Calculated properties

Within RPA@PBEsol, intermetallic VCoNi [Imm2] (remark: doubtful: it includes the strain energy of another functional's geometry) is found to have an excess enthalpy over a mechanical mixture of Immm VNi2 and Immm VCo2 of 40.3 meV atom⁻¹.